First-principles data

When rutile GeO2 (P42/mnm) with Sb/(Sb+Ge) = 2.08% (7.5×10²⁰ cm⁻³) (periodic neutral impurities, r2SCAN lattice of the undoped host, spin-orbit coupling neglected) is calculated with LAK on r2SCAN geometries (remark: not checked against measurements), the dopant scattering potential for electrons (rms matrix element times cell volume, between states 0.62 Å⁻¹ apart and 1.07 eV from the band edge) is 100 eV Å³.